Calculated properties

At the LDA level, AlN (wurtzite), B content 4.17% of cation sites (film orientation (0001), -3% biaxial strain, single quasi-random Al46B2N48 supercell, mono-domain) (remark: not checked against measurements) shows an elastic constant C11 of 464 GPa, an elastic constant C12 of 193 GPa, an elastic constant C13 of 120 GPa, an elastic constant C33 of 470 GPa and an elastic constant C44 of 104 GPa.
According to r²SCAN, a regular Al-O bond near the interface of Al2O3 on Al0.25Ga0.75N(0001) (1.6 Å into the amorphous Al2O3 from interface 1, the Ga face, (0001), of Al0.25Ga0.75N against Al2O3, total charge 0, reaction: Al-O + H2 → Al-H + H-O) (remark: one path at one site in one model; not checked against measurements) has a forward barrier of 0.37 eV.